Simulation summary

HSE06 predicts that V substituting for W in WMoSe2Te2 (space group P-3m1) (1 in 6) (remark: doubtful: it includes the strain energy of another functional's geometry) has a substitution energy of -0.39 eV.

r2SCAN+rVV10 gives substitutional bromine on the tellurium site (6-fold site) in GeAs2Te4 (space group R-3m) (1 out of 16) a substitution energy of -0.25 eV.

GGA-PBEsol predicts that substitutional nickel on the palladium site in Pd3Se8 (space group R-3) (1 out of 9) (remark: doubtful: the cells may differ in a second way, such as a distortion that only some of them made, so their differences needn't come from the stated change) has a substitution energy of 0.33 eV.

GGA-PBEsol gives As substituting for Fe in L12 FePd3 (space group Pm-3m) (1 in 8) (remark: doubtful) a substitution energy of -0.50 eV.

HSE06 predicts that substitutional scandium on the zirconium site (next to 2 N and 2 Ru) in RuZr4N2 (space group Cmcm) (1 out of 16) has a substitution energy of 0.24 eV.

GGA-PBEsol predicts that substitutional titanium on the niobium site in ordered Ta0.75Nb0.25Mo (space group P4/mmm) (1 out of 4) has a substitution energy of 0.11 eV.

HSE06 gives Ta substituting for W in Nb3WC4 (space group R-3m) (1 in 4) a substitution energy of -2.02 eV.

SOGGA predicts that substitutional silicon on the carbon site in AuZr2C (space group P63/mmc) (1 out of 8) (remark: doubtful: it includes the strain energy of another functional's geometry) has a substitution energy of 1.92 eV.

SCAN predicts that Sr substituting for Ba in Ba2BiTaO6 (space group C2/m) (1 in 8) (remark: doubtful: it includes the strain energy of another functional's geometry) has a substitution energy of 0.05 eV.

r2SCAN+SOC gives substitutional scandium on the hafnium site in ZnNiPtHf (space group I-4m2) (1 out of 8) (remark: doubtful: it includes the strain energy of another functional's geometry) a substitution energy of -0.23 eV.

r²SCAN gives Zn substituting for Ga in L12 ScGa3 (space group Pm-3m) (1 in 24) a substitution energy of -0.03 eV.

BEEF-vdW predicts that substitutional manganese on the osmium site (site 2 of 2) in osmium disilicide (space group Cmce) (1 out of 8) (remark: doubtful: it includes the strain energy of another functional's geometry) has a substitution energy of 0.50 eV.

GGA-PBEsol gives substitutional gold on the platinum site (next to 2 Ag and 10 Pt) in Ag3Pt13 (space group P-6m2) (1 out of 26) a substitution energy of 0.20 eV.

r²SCAN gives substitutional vanadium on the titanium site in TiZr2C3 (space group I4/mmm) (1 out of 5) a substitution energy of 1.33 eV.

HSE06 predicts that substitutional sulfur on the oxygen site (site 3 of 4) in TiSi3O8 (space group P3) (1 out of 24) (remark: doubtful: it includes the strain energy of another functional's geometry) has a substitution energy of 3.44 eV.

r2SCAN+SOC gives Bi substituting for Si (site 2 of 5) in Si4C (space group Imm2) (1 in 40) (remark: doubtful: it includes the strain energy of another functional's geometry) a substitution energy of 3.47 eV.